DFT results

Calculations on a neutral vacancy on the Cd sublattice (V_Cd) (site 3 of 4) in ordered Cd0.875Zn0.125S (space group Imm2, #44) (32-atom supercell, referenced to the pure elements) with MACE-MPA-0 (machine-learned potential) yield an E_form of 2.09 eV.

With PBEsol, we obtain for C substituting for N (site 1 of 2) in Sc10Ge4N3 (space group I4/mmm) (1 in 6) a substitutional energy of 2.37 eV.

Calculations on neutral H at an interstitial site (H_i) in Mg-Sc-Pd compound Mg2ScPd3 (space group P4/mmm, #123) (24-atom supercell, referenced to the pure elements) with r2SCAN+SOC yield an E_form of -0.14 eV.

With WC, we obtain for a Ga-for-Ge substitution (Ga_Ge) in copper germanium telluride (space group Cc, #9) (1/6 substitution) (remark: doubtful: it includes the strain energy of another functional's geometry) a substitutional energy of -0.91 eV.